First-principles data

- amorphous In-Ga-Zn oxide (In:Ga:Zn = 2:3:1), O atom (bonded to 2 In and 2 Zn; 3.74 Å from the defect) at an O vacancy with one H 2.5 Å away (charge -1; as H on metal; the missing O was bonded to 2 In, 1 Ga and 1 Zn; the metals nearest to the vacant site are In at 1.6 Å, Ga at 1.7 Å, Zn at 2.3 Å, In at 2.6 Å and In at 3.5 Å): HSE06 on r2SCAN geometries (remark: such values missed their lab check; a learned potential made the glass; metals trap two of the electrons, and in HSE06 such forms are almost never as stable as charge +1) ¹⁷O quadrupole coupling constant (C_Q) -2.07 MHz
- diamond cubic elemental silicon [Fd-3m], S<sub>Si</sub>–Pt<sub>Si</sub>, charge -2, C1 symmetry: PBEsol at r2SCAN's lattice average S–Si bond length (2 bonds of the defect S, 64-site supercell, single k-point) 2.130 Å
- baddeleyite (zirconium oxide), Ti<sub>Zr</sub>–F<sub>O</sub>, charge -1, spin 1, on the O site with 3 Zr at a mean 2.09 Å, about C1 symmetry, nucleus: Ti with 6 O at 2.14 to 2.29 Å and 1 F at 2.20 Å, part of the defect and with the most spin: HSE06 (remark: transition-metal guests' couplings missed their lab check; the orbital term is left out, and may be large) dipolar hyperfine constant T for ⁴⁷Ti (A∥ = a<sub>iso</sub> + 2T) -2.52 MHz
- atomic N adsorbed on bare α-Al2O3(1-102), coverage 0.82 per nm²: r2SCAN+rVV10 (remark: not checked against measurements) adsorption energy, defined as E(adsorbate/surface) − E(surface) − E(free adsorbate) -0.84 eV, E<sub>ads</sub> (vs. ½ N<sub>2</sub>) 3.95 eV
- outward diffusion of F at the Si-terminated IrSi(011) surface, axes b < a < c, 1.3 F atoms/nm², from its most stable site 2.15 to 4.3 Å deep to that up to 2.15 Å deep: r2SCAN+rVV10 on rescaled rev-vdW-DF2 geometries (remark: not checked against measurements; a whole plane shifted sideways, so it may depend on the slab's size) overall energy barrier without zero-point correction 0.48 eV
- diffusion of the pair of substitutional S and a vacancy on Sc sites in bulk L12 Al3Sc: PBEsol (remark: not checked against measurements; a path might leave an antisite behind; may depend on the cell's width) energy barrier for migration 2.90 eV
- pristine rutile TiO<sub>2</sub>(110), surface Ti atom (bonded to 5 O, and to C of the adsorbate; 0.9 Å below the adsorbate-free surface's top heavy atom) beside the adsorbed product of the step AlMe3 → AlMe2* + Me*, coverage 0.87 per nm²: PBEsol ΔSCF on r2SCAN+rVV10 geometries (remark: its lab check passed, but had no case like this; its calibration, in a metal, may not carry over; the product may have lower forms; less sure, as electrons probably drifted into a level that the hole pulls down; less sure for a transition metal in a compound) Ti 2p3/2 binding energy (referenced to the vacuum level of the adsorbate-free surface, calibrated to one measured line) 463.08 eV
- HfO2/SiO2 on Si(110), Si dangling bond (backed by three Si, a centre of the Pb family) with added F near the interface, 0.9 Å into the Si from interface 1, the upper (110) face of Si against SiO2: r²SCAN (remark: one site in one model; shallow levels aren't counted; a lower structure may be missing) most stable charge state over the full Si bandgap 0.00 e
- short-circuited TiN(111)/Al<sub>0.67</sub>Sc<sub>0.33</sub>N(0001)/TiN(111) capacitor with a wurtzite film and Ti-terminated electrodes, 8 cation planes thick, ordered alloy with zigzag chains of the rarer cation, rock-salt TiN strained to fit the film, abrupt single-domain model, with Pt in place of the metal of the electrode's first plane at its top interface, polarized toward the top interface: PBEsol with a finer k-mesh on r2SCAN+rVV10 geometries (remark: the same calculation in HSE06 missed its lab check; the electrode is strained by up to 5.6%; an electrode reconstructed) electron barrier height for polarization directed away from the interface 0.49 eV, electron SBH at the interface on the head side of the polarization vector 1.97 eV, hole barrier height for polarization directed away from the interface 2.40 eV, p-type Schottky barrier with polarisation pointing towards the interface 0.92 eV
- moly disilicide [I4/mmm], Cl<sub>i</sub> diffusion, on the way Cl takes a site of Si and pushes that atom out, in the fastest direction, within the (001) plane: RPBE + harmonic transition-state theory on rescaled r2SCAN geometries and vibrations (remark: not checked against measurements; one saddle of the network is mostly a move of host atoms, with an assumed prefactor; most of the impurity would be trapped at vacancies, so a measured diffusivity would be lower) log10 of the diffusion coefficient in m²/s at 100 °C -23.6, log10 of the diffusion coefficient in m²/s at 400 °C -15.9, log10 of the diffusion coefficient in m²/s at 800 °C -12.4, effective activation energy of diffusivity, −k<sub>B</sub> d(ln D)/d(1/T), at 400 °C 1.28 eV, log₁₀[D₀/(m² s⁻¹)] at 400 °C -6.3
- Al(CH<sub>3</sub>CH(CH<sub>2</sub>)CH<sub>3</sub>)2* + NiCl<sub>2</sub>* → Al(CH<sub>3</sub>CH(CH<sub>2</sub>)CH<sub>3</sub>)2Cl* + NiCl* on the Al-terminated NiAl(100) surface: RPBE//rev-vdW-DF2 barrier height from the separately adsorbed reactants 0.59 eV
- bare Ni(111), ordered monolayer of the phosphonic acid C12H24F3O3P (R-PO(OH)2 → RPO3H* + ½ H2, R = 12,12,12-trifluorododecyl), 3.21 molecules per nm², 1 per cell: r2SCAN+rVV10 on rev-vdW-DF2 geometries (remark: this kind of calculation missed its lab check; such changes were mostly too negative) overlayer-induced change in work function ΔW -0.70 eV